CoSnF$_6$·6H$_2$O (space group P$\bar{1}$, triclinic); r2SCAN+U+rVV10; mass per unit volume 2.47 g/cm³
La2NiPt3Sb4 (space group P-4m2); r2SCAN; mass per unit volume 10.4 g/cm³
In8Ga2Bi (space group C2/m); r2SCAN; mass per unit volume 7.40 g/cm³
Zn$_3$Ag$_4$Y$_2$ (space group Fmmm, orthorhombic); r2SCAN (remark: elastically unstable); mass per unit volume 8.01 g/cm³